Calculated properties

Task: estimate the r²SCAN result for orthorhombic MgGeP2 (Amm2, No. 38).
Answer: atomic volume 22 Å^3/atom

Q: What does r²SCAN give for monoclinic ZrPbO3 (P21/m, No. 11) (remark: doubtful)?
A: The reciprocal of the direction-averaged inverse hole effective mass is 1.353 mₑ.